Computed values

* monoclinic In$_{2}$BiSbTe$_{4}$ (#10), neutral Te monovacancy (next to 1 Bi, 3 In and 2 Sb), 32-atom cell: DFT-HSE06 calculated energy separation between the highest filled and lowest empty states 0.000 eV
* skutterudite SrPt$_{4}$Ge$_{12}$, Au dopant on a Pt site, 25% Au: LDA (VWN) (remark: doubtful: the average over energy may be far from the value at the Fermi level itself, and can even change the other way) DOS within ~0.4 eV of E$_{F}$ 0.449 states/eV per atom
* rhombohedral Cd$_{3}$Zn$_{5}$Se$_{4}$Te$_{4}$ (#160), As dopant on a Se site (site 4 of 4), 1 in 12: PET-OMAD-S (machine-learned potential) energy of substitution 1.59 eV
* trigonal potassium lead tin arsenide K$_{2}$PbSnAs$_{2}$(11-20) (#156), 8.4 Å film: DFT-PBEsol CBM depth below vacuum 2.77 eV
* trigonal intermetallic K$_{3}$Na$_{3}$Bi$_{2}$ (#156), Rb dopant on a K site (next to 4 Bi, 1 K and 6 Na), 1 in 12: PET-OMAD-S (machine-learned potential) energy of substitution 0.14 eV
* tetragonal silver tin selenide Ag$_{3}$SnSe$_{4}$ (#121), Cd dopant on an Ag site (site 2 of 2), 1 in 12: DFT-r2SCAN cell parameter a 6.032 Å, c-axis lattice parameter 12.05 Å, ⟨d⟩ from the doped site to its 4 NNs 2.657 Å, relative change in volume per atom 0.773 %
* rhombohedral intermetallic AgPd$_{5}$Al$_{9}$ (#146): HSE03+SOC DOS within ~0.4 eV of E$_{F}$ 0.193 states/eV per atom
* cubic intermetallic Fe$_{3}$Ir (#225), neutral Fe antisite on the Ir site, 32-atom cell, Ir-rich: r²SCAN+rVV10 defect formation enthalpy ΔH$_{f}$ 0.61 eV